Ba5OS4 (I4) | r2SCAN and r2SCAN+rVV10 (remark: signs depend on the cell's orientation) | linear electro-optic coefficient r51: 3.73 pm/V | linear electro-optic coefficient r33: -1.99 pm/V | linear electro-optic coefficient r13: 0.84 pm/V | linear electro-optic coefficient r41: -0.11 pm/V
LaTa7O19 (lanthanum heptatantalate) (P-6c2), conduction-band electrons | HSE06 with spin–orbit coupling | absolute Seebeck coefficient S(T = 600 K) at doping level N = 1e+18 cm⁻³: -679 uV/K | absolute Seebeck coefficient S(T = 600 K) at doping level N = 1e+19 cm⁻³: -481 uV/K | absolute Seebeck coefficient S(T = 600 K) at doping level N = 1e+20 cm⁻³: -285 uV/K | absolute Seebeck coefficient S(T = 600 K) at doping level N = 1e+21 cm⁻³: -103 uV/K